Calculated properties

Ru<sub>4</sub>NiAl<sub>5</sub> (space group P4/mmm) | r2SCAN-L | volume 13.1 Å³ per atom
Zr2TiPd2In3 (space group Amm2) | HSE03 | volume 19.7 Å³ per atom